First-principles data

amorphous In-Zn oxide (In:Zn = 1:2), O atom (bonded to 2 In and 2 Zn; 2.60 Å from the defect) at an O vacancy holding two H (charge 0; as two H on metals; the missing O was bonded to 1 In and 3 Zn; nearest metals Zn at 1.8 Å, In at 1.8 Å, Zn at 2.2 Å, Zn at 2.7 Å and In at 3.2 Å)
functional: LAK on r²SCAN geometries
remark: such values missed their lab check; a learned potential made the glass
NQCC C_Q for ¹⁷O: -1.52 MHz

amorphous In-Zn oxide (In:Zn = 5:1), O atom (neighbours Zn at 1.95 Å (which has 3 O), In at 2.08 Å (5 O), In at 2.11 Å (6 O), In at 2.34 Å (6 O); 2.98 Å from the defect) at interstitial H (charge -1; as H on metal; nearest metals Zn at 1.7 Å, In at 2.2 Å, In at 2.4 Å, Zn at 3.1 Å and In at 3.1 Å)
functional: HSE06 on r²SCAN geometries
remark: such values missed their lab check; a learned potential made the glass; usually not the lowest form at this charge; includes a lasting rearrangement of the glass
NQCC C_Q for ¹⁷O: 1.72 MHz
quadrupolar asymmetry: 0.78

amorphous In-Ga-Zn oxide (In:Ga:Zn = 4:1:1), O atom (bonded to 2 In and 1 Ga at 1.82 to 2.14 Å), defect-free, quenched sample 7
functional: LAK on r²SCAN geometries
remark: such values missed their lab check; a learned potential made the glass
NQCC C_Q for ¹⁷O: 4.30 MHz

amorphous Ga-Zn oxide (Ga:Zn = 5:1), O atom (neighbours Ga at 1.88 Å (which has 4 O), Ga at 1.94 Å (3 O), Ga at 1.94 Å (5 O), Zn at 2.47 Å (5 O); 2.66 Å from the defect) at interstitial H (charge -1; as H on metal; nearest metals Ga at 1.5 Å, Zn at 2.1 Å, Ga at 2.5 Å, Ga at 2.8 Å and Ga at 2.9 Å)
functional: DFT-r2SCAN
remark: such values missed their lab check; a learned potential made the glass; usually not the lowest form at this charge
NQCC C_Q for ¹⁷O: 3.90 MHz
quadrupolar asymmetry: 0.27

indium zinc oxide (amorphous, 1 In per 5 Zn), O atom (bonded to 4 Zn at 1.96 to 2.03 Å), melt-quench model no. 5, without defects
functional: r²SCAN with semicore states
remark: such values missed their lab check; a learned potential made the glass
NQCC C_Q for ¹⁷O: 2.43 MHz

amorphous In-Ga-Zn oxide (In:Ga:Zn = 1:4:1), O atom (bonded to 2 In and 2 Zn at 1.96 to 2.26 Å), defect-free, quenched sample 8
functional: LAK on r²SCAN geometries
remark: such values missed their lab check; a learned potential made the glass; the sign means little, as η is near 1
NQCC C_Q for ¹⁷O: 1.81 MHz

indium gallium oxide (amorphous, 2 In per 1 Ga), O atom (bonded to 3 In and 1 Ga; 2.82 Å from the defect) at an O vacancy (charge +2; the missing O was bonded to 1 In and 2 Ga; nearest metals Ga at 2.6 Å, In at 2.7 Å, In at 2.9 Å, Ga at 2.9 Å and Ga at 3.5 Å)
functional: DFT-r2SCAN
remark: such values missed their lab check; a learned potential made the glass; includes a lasting rearrangement of the glass
NQCC C_Q for ¹⁷O: 3.55 MHz
quadrupolar asymmetry: 0.60

amorphous In-Ga-Zn oxide (In:Ga:Zn = 1:3:2), O atom (bonded to 2 Ga and 1 Zn; 2.78 Å from the defect) at an O vacancy holding two H (charge +2; as one H on metal and a hydroxyl; the missing O was bonded to 1 Ga and 3 Zn; nearest metals Zn at 1.8 Å, Zn at 1.9 Å, Ga at 2.2 Å, Zn at 2.9 Å and Ga at 3.3 Å)
functional: HSE06 on r²SCAN geometries
remark: such values missed their lab check; a learned potential made the glass
NQCC C_Q for ¹⁷O: 6.26 MHz

amorphous In-Ga-Zn oxide (In:Ga:Zn = 5:1:6), O atom (bonded to 1 In, 1 Ga and 1 Zn; to 2 In, 1 Ga and 1 Zn without the defect; 2.87 Å from the defect) at an O vacancy holding one H (charge +1; as H on metal; the missing O was bonded to 2 In and 2 Zn; nearest metals In at 1.8 Å, In at 2.1 Å, Zn at 2.4 Å, Zn at 2.7 Å and Zn at 2.9 Å)
functional: DFT-r2SCAN
remark: such values missed their lab check; a learned potential made the glass; includes a lasting rearrangement of the glass
NQCC C_Q for ¹⁷O: 4.71 MHz
quadrupolar asymmetry: 0.52

a-In–Ga–Zn–O with cation ratio In:Ga:Zn = 3:1:1, O atom (bonded to 1 In, 1 Ga and 2 Zn at 1.88 to 2.35 Å), melt-quench model no. 7, without defects
functional: r²SCAN with semicore states
remark: such values missed their lab check; a learned potential made the glass
NQCC C_Q for ¹⁷O: -2.82 MHz

amorphous In-Zn oxide (In:Zn = 2:1), O atom (bonded to 4 In; 3.29 Å from the defect) at an O vacancy holding two H (charge +2; as one H on metal and a hydroxyl; the missing O was bonded to 2 In and 2 Zn; nearest metals Zn at 2.2 Å, In at 2.2 Å, Zn at 2.3 Å, In at 2.6 Å and In at 2.9 Å)
functional: HSE06 on r²SCAN geometries
remark: such values missed their lab check; a learned potential made the glass; includes a lasting rearrangement of the glass
NQCC C_Q for ¹⁷O: -1.67 MHz

a-In–Ga–Zn–O with cation ratio In:Ga:Zn = 1:2:1, O atom (bonded to 2 Ga and 2 Zn; 3.03 Å from the defect) at an O vacancy holding one H (charge +1; as H on metal; the missing O was bonded to 2 Ga and 1 Zn; nearest metals Ga at 1.6 Å, Zn at 2.6 Å, Ga at 2.7 Å, Ga at 2.9 Å and Ga at 3.1 Å)
functional: HSE06 on r²SCAN geometries
remark: such values missed their lab check; a learned potential made the glass
NQCC C_Q for ¹⁷O: 3.96 MHz

a-In–Ga–Zn–O with cation ratio In:Ga:Zn = 2:3:1, O atom (bonded to 1 In and 2 Ga; to 1 In and 3 Ga without the defect; 2.94 Å from the defect) at an O vacancy holding one H (charge +1; as H on metal; the missing O was bonded to 1 In, 1 Ga and 1 Zn; nearest metals In at 1.7 Å, Zn at 2.1 Å, Ga at 2.4 Å, In at 3.2 Å and In at 3.4 Å)
functional: HSE06 on r²SCAN geometries
remark: such values missed their lab check; a learned potential made the glass; includes a lasting rearrangement of the glass
NQCC C_Q for ¹⁷O: 5.68 MHz

indium zinc oxide (amorphous, 1 In per 3 Zn), O atom (bonded to 4 Zn; 2.96 Å from the defect) at interstitial H (charge -1; as a hydroxyl; nearest metals Zn at 2.4 Å, Zn at 2.4 Å, Zn at 2.7 Å, Zn at 2.8 Å and Zn at 2.9 Å)
functional: DFT-r2SCAN
remark: such values missed their lab check; a learned potential made the glass; it may ionize in a larger cell; metals trap two of the electrons, and in HSE06 such forms are almost never as stable as charge +1; includes a lasting rearrangement of the glass
NQCC C_Q for ¹⁷O: -2.16 MHz
quadrupolar asymmetry: 0.84

indium gallium oxide (amorphous, 1 In per 5 Ga), O atom (bonded to 1 In and 2 Ga; 3.36 Å from the defect) at interstitial H (charge -1; as a hydroxyl; nearest metals Ga at 2.5 Å, Ga at 2.5 Å, Ga at 2.6 Å, Ga at 2.6 Å and Ga at 2.9 Å)
functional: HSE06 on r²SCAN geometries
remark: such values missed their lab check; a learned potential made the glass; metals trap two of the electrons, and in HSE06 such forms are almost never as stable as charge +1; includes a lasting rearrangement of the glass
NQCC C_Q for ¹⁷O: 5.03 MHz

amorphous Ga2O3 (a-Ga2O3), O atom (bonded to 3 Ga; 1.69 Å from the defect) at interstitial H (charge -1; as a hydroxyl; nearest metals Ga at 2.4 Å, Ga at 2.5 Å, Ga at 2.7 Å, Ga at 2.7 Å and Ga at 2.8 Å)
functional: LAK on r²SCAN geometries
remark: such values missed their lab check; a learned potential made the glass; metals trap two of the electrons
NQCC C_Q for ¹⁷O: 3.68 MHz

gallium zinc oxide (amorphous, 1 Ga per 2 Zn), O atom (bonded to 1 Ga and 3 Zn; 3.79 Å from the defect) at an O vacancy (charge +2; the missing O was bonded to 1 Ga and 3 Zn; nearest metals Zn at 2.1 Å, Zn at 2.3 Å, Zn at 2.5 Å, Ga at 3.1 Å and Zn at 3.3 Å)
functional: DFT-r2SCAN
remark: such values missed their lab check; a learned potential made the glass; includes a lasting rearrangement of the glass
NQCC C_Q for ¹⁷O: -2.45 MHz
quadrupolar asymmetry: 0.49

a-In–Ga–Zn–O with cation ratio In:Ga:Zn = 5:1:3, O atom (bonded to 2 In and 1 Zn; to 3 In and 1 Zn without the defect; 3.06 Å from the defect) at interstitial H (charge -1; as a hydroxyl; nearest metals In at 2.5 Å, In at 2.6 Å, In at 2.6 Å, Ga at 2.7 Å and Zn at 3.0 Å)
functional: LAK on r²SCAN geometries
remark: such values missed their lab check; a learned potential made the glass; it may ionize in a larger cell; metals trap two of the electrons, and in HSE06 such forms are almost never as stable as charge +1; the sign means little, as η is near 1
NQCC C_Q for ¹⁷O: -2.26 MHz

amorphous Ga-Zn oxide (Ga:Zn = 2:1), O atom (bonded to 1 Ga and 3 Zn; 2.44 Å from the defect) at an O vacancy holding two H (charge +2; as one H on metal and a hydroxyl; the missing O was bonded to 2 Ga and 1 Zn; nearest metals Ga at 1.7 Å, Zn at 2.0 Å, Ga at 2.5 Å, Zn at 2.9 Å and Ga at 3.1 Å)
functional: DFT-r2SCAN
remark: such values missed their lab check; a learned potential made the glass; includes a lasting rearrangement of the glass
NQCC C_Q for ¹⁷O: 3.43 MHz
quadrupolar asymmetry: 0.69

amorphous In-Ga-Zn oxide (In:Ga:Zn = 2:1:1), O atom (bonded to 1 In, 1 Ga and 1 Zn; 3.40 Å from the defect) at an O vacancy with one H 3.7 Å away (charge -1; as H on metal; the missing O was bonded to 1 In, 1 Ga and 1 Zn; the metals nearest to the vacant site are In at 2.2 Å, In at 2.6 Å, Ga at 3.3 Å, Zn at 3.6 Å and Ga at 3.8 Å)
functional: DFT-r2SCAN
remark: such values missed their lab check; a learned potential made the glass; it may ionize in a larger cell; metals trap two of the electrons, and in HSE06 such forms are almost never as stable as charge +1; includes a lasting rearrangement of the glass
NQCC C_Q for ¹⁷O: 3.92 MHz
quadrupolar asymmetry: 0.44

reduced-density amorphous InGaZnO4 (ρ = 5.53 g cm⁻³), O atom (bonded to 1 In and 3 Zn; 3.72 Å from the defect) at interstitial H (charge +1; as a hydroxyl; nearest metals Zn at 2.4 Å, Ga at 2.7 Å, Zn at 2.8 Å, Ga at 2.8 Å and Zn at 2.9 Å)
functional: LAK on r²SCAN geometries
remark: such values missed their lab check; a learned potential made the glass; the sign means little, as η is near 1
NQCC C_Q for ¹⁷O: 2.78 MHz

gallium zinc oxide (amorphous, 1 Ga per 5 Zn), O atom (bonded to 1 Ga and 3 Zn; 3.54 Å from the defect) at interstitial H (charge +1; as a hydroxyl; nearest metals Zn at 2.4 Å, Zn at 2.6 Å, Zn at 3.1 Å, Ga at 3.1 Å and Zn at 3.1 Å)
functional: LAK on r²SCAN geometries
remark: such values missed their lab check; a learned potential made the glass
NQCC C_Q for ¹⁷O: 1.83 MHz

a-In–Ga–Zn–O with cation ratio In:Ga:Zn = 1:3:6, O atom (bonded to 1 Ga and 3 Zn; 3.33 Å from the defect) at interstitial H (charge -1; as a hydroxyl; nearest metals Ga at 2.5 Å, Zn at 2.7 Å, Ga at 2.8 Å, Zn at 2.9 Å and In at 2.9 Å)
functional: LAK on r²SCAN geometries
remark: such values missed their lab check; a learned potential made the glass; metals trap two of the electrons, and in HSE06 such forms are almost never as stable as charge +1; includes a lasting rearrangement of the glass
NQCC C_Q for ¹⁷O: 2.20 MHz

a-In–Ga–Zn–O with cation ratio In:Ga:Zn = 2:1:3, O atom (bonded to 2 In and 2 Zn; 2.79 Å from the defect) at an O vacancy with one H 3.7 Å away (charge +1; as H on metal; the missing O was bonded to 3 In and 2 Zn; the metals nearest to the vacant site are Zn at 2.2 Å, In at 2.2 Å, In at 2.3 Å, In at 2.5 Å and Zn at 2.5 Å)
functional: HSE06 on r²SCAN geometries
remark: such values missed their lab check; a learned potential made the glass
NQCC C_Q for ¹⁷O: -3.41 MHz

a-In–Ga–Zn–O with cation ratio In:Ga:Zn = 4:2:3, O atom (bonded to 2 In, 1 Ga and 1 Zn; 3.02 Å from the defect) at an O vacancy holding one H (charge -1; as H on metal; the missing O was bonded to 1 In, 1 Ga and 1 Zn; nearest metals Ga at 1.8 Å, Zn at 2.5 Å, In at 2.6 Å, Zn at 3.0 Å and In at 3.5 Å)
functional: HSE06 on r²SCAN geometries
remark: such values missed their lab check; a learned potential made the glass; it may ionize in a larger cell; metals trap two of the electrons, and in HSE06 such forms are almost never as stable as charge +1
NQCC C_Q for ¹⁷O: 2.97 MHz

a-In–Ga–Zn–O with cation ratio In:Ga:Zn = 10:1:1, O atom (bonded to 3 In and 1 Zn; 3.17 Å from the defect) at an O vacancy (charge +2; the missing O was bonded to 2 In and 1 Zn; nearest metals Zn at 1.9 Å, In at 2.2 Å, In at 2.3 Å, In at 3.2 Å and In at 3.5 Å)
functional: DFT-r2SCAN
remark: such values missed their lab check; a learned potential made the glass
NQCC C_Q for ¹⁷O: -3.62 MHz
quadrupolar asymmetry: 0.72

amorphous Ga-Zn oxide (Ga:Zn = 1:1), O atom (bonded to 1 Ga and 2 Zn; to 2 Ga and 2 Zn without the defect; 2.98 Å from the defect) at an O vacancy holding two H (charge +2; as one H on metal and a hydroxyl; the missing O was bonded to 2 Ga and 1 Zn; nearest metals Ga at 1.9 Å, Ga at 1.9 Å, Ga at 3.5 Å, Zn at 3.8 Å and Ga at 3.8 Å)
functional: HSE06 on r²SCAN geometries
remark: such values missed their lab check; a learned potential made the glass; includes a lasting rearrangement of the glass
NQCC C_Q for ¹⁷O: -4.61 MHz

a-In–Ga–Zn–O with cation ratio In:Ga:Zn = 1:1:2, O atom (bonded to 2 In and 1 Ga; 3.79 Å from the defect) at an O vacancy holding two H (charge +2; as one H on metal and a hydroxyl; the missing O was bonded to 1 Ga and 2 Zn; nearest metals Ga at 1.9 Å, Zn at 2.0 Å, Zn at 2.5 Å, Ga at 3.3 Å and Zn at 3.4 Å)
functional: HSE06 on r²SCAN geometries
remark: such values missed their lab check; a learned potential made the glass
NQCC C_Q for ¹⁷O: 5.48 MHz

indium zinc oxide (amorphous, 1 In per 1 Zn), O atom (bonded to 2 In and 2 Zn; 3.85 Å from the defect) at an O vacancy (charge +2; the missing O was bonded to 2 In and 2 Zn; nearest metals Zn at 2.4 Å, In at 2.5 Å, Zn at 2.7 Å, In at 2.8 Å and Zn at 2.9 Å)
functional: LAK on r²SCAN geometries
remark: such values missed their lab check; a learned potential made the glass
NQCC C_Q for ¹⁷O: -1.91 MHz

a-In–Ga–Zn–O with cation ratio In:Ga:Zn = 3:2:1, O atom (bonded to 3 In and 1 Zn at 2.09 to 2.19 Å), melt-quench model no. 4, without defects
functional: LAK on r²SCAN geometries
remark: such values missed their lab check; a learned potential made the glass
NQCC C_Q for ¹⁷O: -2.40 MHz

indium gallium oxide (amorphous, 3 In per 1 Ga), O atom (bonded to 2 In and 1 Ga at 1.88 to 2.11 Å), melt-quench model no. 6, without defects
functional: r²SCAN with semicore states
remark: such values missed their lab check; a learned potential made the glass
NQCC C_Q for ¹⁷O: 4.28 MHz